Calculated properties

At the r²SCAN level, a (11-20)-oriented surface of lead tin selenide (PbSnSe2) [R-3m] (4.3 Å film) shows a valence band maximum below the vacuum level of 4.83 eV.
At the rVV10 level, a nanosheet of S4Se4Sn3Ta [Pm] (3 layers) (remark: doubtful) shows an E_vac − EF of 5.68 eV.
At the LDA level, InGaAlB2Sb5 [Cm] shows a computed energy gap of 0.00 eV.
At the r²SCAN level, strontium lanthanum tin oxide (SrLa2SnO6) [P21/c] shows an average volume per atom of 15.7 Å³ per atom.
According to HSE06, silicon substituting for germanium in scandium zinc aluminum germanide (Sc3ZnAl3Ge2) [P31m] (1 in 6) has a ΔE_sub of 0.08 eV.
According to r²SCAN, the (10-10) surface of CrNi5 [P-62m] (11.0 Å film) has a DOS within ~0.2 eV of EF of 0.918 states/eV per atom, a spin polarization ratio near the Fermi energy of -30.31 % and a maximum site-projected spin moment of 2.716 Bohr magnetons.
At the r²SCAN level, sulfur substituting for fluorine (6-fold site) in K2NiF4-type F4K2Zn (1 in 20) shows a total spin magnetic moment of the cell of 1 Bohr magnetons and a maximum site-projected spin moment of 0.601 Bohr magnetons.
According to GGA-PBEsol, a (100)-oriented intermetallic ZrIn2Ga surface [I4/mmm] (6.1 Å film) has an E_vac − EF of 4.27 eV.